crystal & symmetry & case & method & surface formation energy [J/m^2] \\
\hline
Ag2CuAl2 (11-20) surface & R3m & 7.1 Å film & r²SCAN & 1.11 \\